DFT results

HSE06 predicts that CsRb2KF4 (cesium rubidium potassium fluoride) (Imm2) has an electron band mass of 0.57 m₀.
r2SCAN+SOC gives intermetallic NiRh2Zn3 (P4/mmm) (in the NiAu2Zn3 lattice) a density of states N(E) averaged over approximately E_F ± 0.2 eV of 0.549 states/eV per atom.